triclinic C16H14N6O [P-1, #2]; r²SCAN+rVV10; electron effective mass me* at 7° to [11−1]: 4.3 m_0; electron effective mass me* at 13° to [111]: 12 m_0; electron effective mass me* at 6° to [1−10]: 28 m_0
monoclinic C5H8AgBrN2 [C2/c, #15]; r²SCAN+rVV10; me* at 6° from the ab-plane normal: 1.0 m_0; me*[010]: 4.0 m_0; electron effective mass at 6° from the a axis: 4.4 m_0
monoclinic Cs4Rb3AgCl8 [C2/m, #12]; r²SCAN+rVV10; me*[010]: 0.44 m_0; effective electron mass at 7° to the c direction: 0.45 m_0; effective mass of conduction electrons along a direction inclined 7° to the reciprocal lattice vector a*: 0.52 m_0
C12H20BPSi [P21]; r²SCAN+rVV10; me*[010]: 2.3 m_0; electron effective mass along a: 5.2 m_0
triclinic C9H9Cl2N3O3S [P-1, #2]; r²SCAN+rVV10; effective mass of conduction electrons along a direction inclined 19° to the reciprocal lattice vector a*: 5.6 m_0; electron effective mass me* at 13° to [1−10]: 8.3 m_0; effective electron mass at 3° to the c direction: 15 m_0
trigonal zinc antimonate (ZnSb2O6) [P-31m, #162]; r²SCAN; electron mass m* in the basal (ab) plane: 0.25 m_0; conduction-band effective mass along c: 0.29 m_0
C12H10CuIN4 [P-1]; r²SCAN+rVV10; electron effective mass me* at 16° to [1−11]: 2.4 m_0; electron effective mass me* at 19° to [1−1−1]: 3.2 m_0; effective mass of conduction electrons along a direction inclined 19° to the reciprocal lattice vector a*: 6.3 m_0
hexagonal BaSrSb2 [P-62m, #189]; r²SCAN+rVV10; electron mass m* in the basal (ab) plane: 6.6 m_0; conduction-band effective mass along c: 0.084 m_0